wurtzite AlN [P63mc], Cr on Al's site, in its lowest form at each charge; DD-r²SCAN (remark: not checked against measurements); relaxation volume in charge state +1 with the Fermi level at the valence band maximum 0.7 Å³; relaxation volume for q = +1, E$_F$ at the CBM 7.7 Å³; gradient of formation energy against tensile biaxial strain, (001) plane, charge +1, p-type limit (E$_F$ at VBM) 72 meV/%; strain derivative of the defect formation energy under uniaxial tension along [100], charge state +1, Fermi level at the VBM 26 meV/%